We ran LAK with a full core hole on r2SCAN geometries on an O atom (neighbours Ga at 1.86 Å (which has 4 O), Ga at 1.88 Å (5 O), In at 2.10 Å (5 O)) in a-InGaO (In:Ga = 1:2) (quenched, defect-free, sample ID 1, 1 eV broadening applied, energy calibrant: measured ZnO peak) (remark: such values missed their lab check; a learned potential made the glass) and found that its X-ray absorption onset E_onset at the O K edge (0.25 Mb criterion) is 531.97 eV, its O K-edge XAS intensity-weighted average energy (IWAE, 528–548 eV) is 539.02 eV, its position of the 1st of 3 absorption peaks at the O K edge is 534.1 eV, its energy position of oxygen K-edge XANES peak 2 of 3 is 536.0 eV and its energy position of peak 3 of 3 in the O K-edge absorption spectrum is 541.9 eV.